rhombohedral Bi, +0.75% uniaxial strain along [11-20] by MGGAC (remark: doubtful: the k-mesh, or the interpolation on it, may be too coarse) → density of electronic states g(E) within roughly 0.2 eV on either side of the Fermi level 0.052 states/eV per atom
Ba2UCdO6 in Fm-3m by MACE-MPA-0+D3(BJ) (machine-learned potential) → atomic volume 16.5 Å³/atom
Ba2Zn2GeSn in P-6m2, -3% uniaxial strain along [0001] by DFT-r2SCAN → a 4.595 Å, unit cell dimension c 9.610 Å, density 5.639 g cm⁻³, nearest-neighbor distance averaged over all atoms 2.944 Å, shortest Zn–neighbor distance in the first coordination shell 2.653 Å, largest Zn–ligand distance in the first coordination shell 2.653 Å
ZrNiSi in P-62m by PBEsol+DMFT → computed energy gap 0.00 eV
InAl3Sb2As2 in R3m, -1.5% biaxial strain in the (0001) plane by mBEEF → energy relative to the unstrained structure 5.269 meV per atom, mean biaxial stress (tension positive) -2.025 GPa
Rb2AgNbO4 in I-42m by vdW-DF2 → atomic volume 22.2 Å³/atom
BaGa4O7 in Pmn21 by PBE0 → computed min. direct gap 5.263 eV, median optical excitation energy 12.61 eV
β-CsPbBr3 by TASK → strong-absorption onset (α = 10 μm⁻¹) 4.029 eV, R(589 nm) 9.450 %, RI at 589 nm 1.888, optical constant k at λ = 589 nm 0.000, RI at 193 nm 1.217, optical constant k at λ = 193 nm 0.857
Rh5RuAl6 in Cmmm by DFT-r2SCAN → formation energy from the elements -1.14 eV per atom
SnSi3O8 in C2 by DFT-PBEsol → a 7.219 Å, lattice constant b 7.181 Å, unit cell dimension c 7.238 Å, density 2.929 g cm⁻³, nearest-neighbor distance averaged over all atoms 1.651 Å, lattice parameter β (conventional cell) 90.40 °
Hf2CuAs4 in P-4m2 by DFT-PBEsol → density of electronic states g(E) within roughly 0.2 eV on either side of the Fermi level 0.218 states/eV per atom
TaAg6Al5 in Cmmm, on the lattice of TaRu6Al5 by SCAN+rVV10 → computed energy gap 0.00 eV